First-principles data

Task: estimate the a mean-field microkinetic model on RPBE//rev-vdW-DF2 (worse than guessing on published processes) result for thermal ALD of NiAl on Al/Ni-terminated NiAl(110) from Ni(iPr-dad)2, then Al(CH3)3 (doses: 10 Pa for 2 s then 100 Pa for 10 s, with 5 s purges, iPr-dad: 1,4-diisopropyl-1,4-diazabutadiene) (remark: this model missed its lab check; the model has no sink for the precursor's carbon, so any that stays limits growth; the cycles deposit an excess of the co-reactant's metal, with solid C favoured).
Answer: net Al growth per cycle (400 °C) 1.2 atoms/nm² and net Ni growth per cycle (400 °C) 0.00 atoms/nm²

Q: What does a mean-field microkinetic model on RPBE//rev-vdW-DF2 (worse than guessing on published processes) give for thermal ALD of Al3Sc on Al/Sc-terminated Al3Sc(111) from Sc(acac)3, then Al(C2H5)3 (doses: 10 Pa for 2 s then 100 Pa for 10 s, with 5 s purges, acac: acetylacetonate) (remark: this model missed its lab check; the model has no sink for the precursor's carbon, so any that stays limits growth; no growth of Al3Sc; that may be false, as this functional puts deposition too far uphill)?
A: The net Al growth per cycle (100 °C) is 0.00 atoms/nm², the net Sc growth per cycle (100 °C) is 0.00 atoms/nm², the net Al growth per cycle (200 °C) is 0.00 atoms/nm² and the net Sc growth per cycle (200 °C) is 0.00 atoms/nm².